DFT results

Calculations on Rh(Me-amd)(CO)2 adsorbed on Rh(111) precovered with 15.9 Zn per nm² (1.57 nm² cell, Me-amd: N,N'-dimethylacetamidinate) with rev-vdW-DF2 (remark: this method missed its lab check on clean surfaces) yield a binding energy to the surface (negative if bound) of -1.31 eV.
Calculations on Al(CH3)2Cl adsorbed on Al/Sc-terminated Al3Sc(111) precovered with 2.5 Me-amd per nm² (2.03 nm² cell, Me-amd: N,N'-dimethylacetamidinate) with RPBE//rev-vdW-DF2 (remark: the same calculation in rev-vdW-DF2 missed its lab check on clean surfaces) yield a binding energy to the surface (negative if bound) of 0.73 eV.
With r2SCAN+rVV10//rev-vdW-DF2, we obtain for atomic I adsorbed on Si-terminated tetragonal WSi2(112) precovered with 14.5 O per nm² (1.24 nm² cell) (remark: the same calculation in rev-vdW-DF2 missed its lab check on clean surfaces; the surface itself rearranges; the layer rearranges into a lower form than its reference; may include a further rebuilding of the surface) a binding energy to the surface (negative if bound) of -1.83 eV and a change in E_ads with respect to the pristine surface (positive = less strongly bound) of 1.01 eV.
Calculations on Si-precovered Ru(0001) (11.8 Si per nm²) with adsorbed RuCl2(CO)3 (slab cell with a surface area of 1.02 nm²) with rev-vdW-DF2 (remark: this method missed its lab check on clean surfaces; the surface itself rearranges; an adsorbed state may be short-lived; it may split as it lands; the layer has a lower arrangement that the search missed) yield a binding energy to the surface (negative if bound) of -3.50 eV and a change in E_ads with respect to the pristine surface (positive = less strongly bound) of 1.33 eV.